Simulation summary

Compound, Space group, System, Method, Remark, Result
HfSiO4, I41/amd, "Ti on Hf's site, charge +1, spin 1/2, about C1 symmetry, nucleus: O with 1 Si at 1.65 Å, 1 Ti at 2.08 Å and 1 Hf at 2.32 Å, 2.63 Å from the atom with the most spin", r²SCAN on HSE06 geometries, -, ¹⁷O C_Q 3.89 MHz; site spin magnetisation (Voronoi-cell integration) 0.028 electrons
added Mo atom in a-Ta50C25N25, -, "relaxation started from the biggest holes in the network, averaged over sites", RPBE on r²SCAN geometries, "not checked against measurements; a learned potential made the glass; an estimate, as the glass settled further at some sites; the glass settled further at some sites", heat of solution relative to bulk Mo 0.38 eV
cleavage of the Ge–Ge bond in Ge(GeH3)(OH)2-GeH3 (Ge cluster model) by HF in aqueous solution, -, "no added explicit water, 1 mol L⁻¹ etchant, direct reaction path bypassing any adduct", B3LYP-D4/C-PCM, this method missed its lab check; ωB97M-V's barriers for Ge and SiGe are far above those from measured etch rates, ΔG at 25 °C from the lower to the upper of the two points defining the ωB97M-V barrier 185.0 kJ mol⁻¹
Ge (Fd-3m) with Se on 1.56% of the Ge sites (6.8×10²⁰ cm⁻³), -, "periodic array of neutral dopants, at the undoped r2SCAN lattice, no spin-orbit coupling, conduction band edge taken at L", TASK on r²SCAN geometries, not checked against measurements; its carriers are neither clearly free nor bound, Γ-valley energy relative to the conduction band minimum in the undoped host -0.077 eV; Gamma-valley energy shift with respect to the CB edge due to doping -0.016 eV; height of the valley at 0.81 of the Γ-to-X distance above the bottom of the conduction band in the pure host 0.439 eV; change with doping in the height above the conduction band edge of the valley lying 0.81 of the way from Γ to X 0.154 eV
the transition state of the gas-phase ligand exchange TaH2(CH3O)3 + AlH3 → TaH3(CH3O)2 + AlH2(CH3O), -, singlet path, ωB97X-D3(BJ), -, length of the Ta-O bond being cleaved 1.97 angstrom; bond order (Mayer) of the Ta–O bond undergoing cleavage 0.84; length of the Al-H bond being cleaved 1.81 angstrom; bond order (Mayer) of the Al–H bond undergoing cleavage 0.34; distance between the Ta and H atoms of the bond being made 1.86 angstrom; MBO of the forming Ta–H bond 0.60
non-crystalline Ga2O3, -, "Ga atom (bonded to 5 O; 3.24 Å from the defect) at interstitial H (charge +1; as a hydroxyl; nearest metals Ga at 2.4 Å, Ga at 2.5 Å, Ga at 2.5 Å, Ga at 2.6 Å and Ga at 3.0 Å)", DFT-r2SCAN, such values missed their lab check; a learned potential made the glass, ⁷¹Ga QCC (C_Q) 15.8 MHz; quadrupolar asymmetry parameter η_Q 0.42
cubic SrTiO3, Pm-3m, Ba_Ti center, DFT-r2SCAN, -, distance between Ba and its nearest neighbor O in the 0 charge state 2.32 angstrom; barium displacement from the lattice site in the 0 charge state 0.74 angstrom; distance between Ba and its nearest neighbor O in the -2 charge state 2.30 angstrom; barium displacement from the lattice site in the -2 charge state 0.54 angstrom
anosovite-type Ta3N5, -, "Cd_Ta center, site 8f (6 × N, mean bond length 2.09 Å)", DFT-HSE06, -, (3+/+) defect level above the top of the valence band 0.97 eV; (3+/+) defect level below the bottom of the conduction band 1.30 eV; (+/0) defect level above the top of the valence band 1.16 eV; (+/0) defect level below the bottom of the conduction band 1.11 eV
zinc-blende BP, F-43m, "Er on B's site, with the pure elements as reservoirs", rev-vdW-DF2 with HSE06 band edges, not converged with the cell's size; the guest's 4f shell is frozen; not checked against measurements, formation energy for E_F in the middle of the band gap 5.02 eV; preferred defect charge q with the electron chemical potential at mid-gap 0.00 e
MgZn7Se8, F-43m, "interstitial Mo, an ordered alloy", DFT-r2SCAN, -, molybdenum Bader net charge at a total defect charge of +3 1.17 e; molybdenum Bader net charge at a total defect charge of +2 0.92 e; molybdenum Bader net charge at a total defect charge of +1 0.68 e; molybdenum Bader net charge at a total defect charge of 0 0.39 e
4H-SiC, P63mc, "B on Si's site next to F on C's site, 4H polytype, charge +1, spin 1/2, on the hexagonal site of Si and the quasi-cubic site of C, about C1 symmetry, nucleus: Si with 4 C at 1.88 to 1.89 Å, 2.9 Å from the atom with the most spin", r²SCAN on HSE06 geometries, "this charge is never the stable one; rough, as it's sensitive to the k-mesh; the isotropic part lacks core polarization", isotropic hyperfine constant a(²⁹Si) -51.7 MHz; axial spin-dipolar term b of the ²⁹Si A-tensor (A∥ = a_iso + 2b) -2.32 MHz
Ti at the Cu(111)/Mo(110) coincidence interface, -, "solute coverage 1 atom per 1.11 nm², 10:8 coincidence cell, 5.3° rotation, Mo strained 0.3% and -1.7%", DFT-PBEsol, "not checked against measurements; an idealized interface, with no sites tried inside the Mo", "E_seg,min (from a bulk Cu substitutional site, negative if bound) -0.49 eV"
Nb2N, P-31m, "dissolved Ga, rich limits set by the pure elements or spontaneous vacancies, ignoring other compounds", RPBE on r²SCAN geometries, not checked against measurements, "Nb-rich equilibrium activation enthalpy of interstitial diffusion, with its most stable site as the zero of energy 3.95 eV; N-rich equilibrium activation enthalpy of interstitial diffusion, with its most stable site as the zero of energy 5.17 eV"
c-BN, -, "V_B-O_N pair, charge +1, spin 3/2, about C3v symmetry, nucleus: B with 4 N at 1.56 to 1.57 Å, 3.81 Å from the atom with the most spin, mean of 3 alike", r²SCAN on HSE06 geometries, a state with opposed spins is lower; not HSE06's ground state; in a test radical the isotropic part was over 25% off the all-electron value, a_iso(¹¹B) 0.52 MHz; axial part b of the boron-11 hyperfine tensor (where A∥ = a + 2b) 0.48 MHz
an NbOI2-type monolayer of NbOI2, -, "at +4% strain along the halogen-bridged axis with the other axis held, in a form with the cell's two metals shifted opposite ways, on the polar form's lattice", r²SCAN+rVV10, not checked against measurements, E − E_polar 3.08 meV per 8-atom cell
clean anatase TiO2(101), -, "Si atom (bonded to 4 F, and to O of the surface) of intact adsorbed SiF4, surface coverage 0.86 nm⁻²", r²SCAN+rVV10, "at best metastable, as a reacted form is lower", min. Si-F bond distance 1.57 angstrom; longest Si–F bond length 1.72 angstrom; adsorbate–surface Si–O bond length 1.73 angstrom; height above the topmost non-hydrogen atom of the adsorbate-free surface 1.4 angstrom
TiB2, P6/mmm, "Os_Ti center, element-rich limits at μ_i = μ_i(pure element) or where a vacancy formation energy reaches zero, other compounds neglected", optB86b-vdW on r²SCAN geometries, not checked against measurements; may not be converged with the cell's size, "solution energy of Os under Ti-rich conditions, relative to bulk Os 4.46 eV; solution energy of Os under B-rich conditions, relative to bulk Os 1.17 eV"
monoclinic ZrO2, P21/c, "N on O's site next to N on O's site, in its lowest form at each charge", DD-r²SCAN, the spin is unsure; the supercell may bias an open shell's anisotropy; not checked against measurements, "lowest principal value of the elastic dipole tensor for q = +2, E_F = E_VBM (positive = expansive) 1.9 eV; intermediate principal double-force moment of the defect (elastic dipole, positive = expansive), charge +2, Fermi level at the top of the valence band 5.1 eV; highest elastic dipole principal value for the defect with charge +2, Fermi level at the top of the valence band (expansion positive) 11.3 eV"
inward migration of O at the ZrSi2(021) surface with Si termination, -, "c < a < b axes, O loading 4.9 atoms/nm² (3 per cell), one atom—the most weakly bound—going from its preferred surface site to its preferred site ≤ 2.58 Å deep, rest of the layer on the surface", BEEF-vdW + harmonic transition-state theory on rescaled rev-vdW-DF2 geometries and vibrations, not checked against measurements, "log₁₀ k (T = 200 °C, k in s⁻¹) -7.1; log₁₀ k (T = 300 °C, k in s⁻¹) -3.6; log₁₀ k (T = 400 °C, k in s⁻¹) -1.1"
rutile GeO2, -, "Al_Ge-Al_Ge pair, charge -1, spin 1/2, about Cs symmetry, nucleus: Ge with 6 O at 1.84 to 1.97 Å, 1.97 Å from the atom with the most spin", DFT-HSE06, the isotropic part lacks core polarization, a_iso(⁷³Ge) 8.11 MHz; b(⁷³Ge) (hyperfine tensor with A∥ = a + 2b) 0.31 MHz
gaseous Si(OMe)3(OPh), -, name: trimethoxy(phenoxy)silane, G0W0@ωB97X-D3(BJ)//ωB97X-D3(BJ), -, "binding energy of occupied level 7, counted from the highest, with levels of like energy grouped 12.0 eV; binding energy of occupied level 8, counted from the highest, with levels of like energy grouped 12.4 eV; binding energy of occupied level 9, counted from the highest, with levels of like energy grouped 12.7 eV; binding energy of occupied level 10, counted from the highest, with levels of like energy grouped 13.1 eV; binding energy of occupied level 11, counted from the highest, with levels of like energy grouped 14.0 eV; binding energy of occupied level 12, counted from the highest, with levels of like energy grouped 14.4 eV"
excess boron atom in a-Al60Ti40, -, "in one cell, at the most stable site, with nearby atoms Al 2.19, Al 2.22, Al 2.25, Al 2.32, Ti 2.35, Ti 2.41, Ti 2.44, Ti 2.64 Å away, without zero-point energy", DFT-r2SCAN, not checked against measurements; a learned potential made the glass, "solution energy per atom at the lowest-energy site, referenced to α-rhombohedral B -1.04 eV"
amorphous In-Ga oxide (In:Ga = 1:5), -, "O atom (bonded to 1 In and 2 Ga; 2.84 Å from the defect) at interstitial H (charge -1; as H on metal; nearest metals Ga at 1.6 Å, In at 2.0 Å, In at 3.3 Å, Ga at 3.4 Å and Ga at 3.5 Å)", DFT-r2SCAN, such values missed their lab check; a learned potential made the glass; usually not the lowest form at this charge, ¹⁷O quadrupole coupling C_Q (eQV_zz/h) 5.20 MHz; quadrupolar asymmetry parameter η_Q 0.48
bare Ir(111), -, "Mo atom (in Cl4Mo; bonded to 4 Cl, and to 2 Ir of the surface) of the adsorbed product of the step MoCl5 → MoCl4* + Cl*, coverage 0.98 per nm²", PBEsol ΔSCF on r²SCAN+rVV10 geometries, not checked against measurements; the product may have lower forms; about the mean of a spin-split line; less sure for a transition metal in a compound, Mo 3d5/2 core-level shift vs. Mo bonded to 6 C in gaseous molybdenum hexacarbonyl (adsorbate-free surface work function added) -0.45 eV